Calculated properties

formula  symmetry  system  method  remark  result
InAl3P3Sb  R3m  neutral Al vacancy (next to 1 P and 3 Sb), 32-atom cell  r2SCAN  doubtful  total spin magnetic moment of the cell 1.074 Bohr magnetons
Cs₃H₂F  Immm  (001)-oriented surface, 19.6 Å film  HSE06  -  γ_surf 0.21 J/m^2
TiNbGaC  P6₃mc  neutral antisite Ti on the Nb sublattice, 32-atom cell, from the pure elements  HSE06  doubtful: it includes the strain energy of another functional's geometry  energy of formation -0.33 eV
Cd₂HgS₂Se  Imm2  (010)-oriented surface, 8.4 Å film  PET-MAD-S 1.6 (machine-learned potential)  -  γ_surf 0.34 J/m^2
Mg2CdHgTe4  Amm2  Bi substituting for Te (next to 1 Cd, 1 Hg and 2 Mg), 1 in 16  r2SCAN  doubtful  total spin magnetic moment of the cell 0.273 Bohr magnetons; largest on-site spin moment 0.059 Bohr magnetons
scheelite-type YVO4  I41/a  Er substituting for Y, 1 in 8  PBEsol  -  a-axis length 5.004 Å; unit-cell parameter c 11.12 Å; doped-site bond distance d_avg, averaged over the 8 nearest neighbours 2.341 Å; volume change per atom -0.167 %
Ti₅N  C2/c  -  r²SCAN+rVV10  -  formation energy -0.74 eV per atom
Sr₃FeSn₂O₉  P3̄m1  -  HSE06  -  formation energy -2.13 eV per atom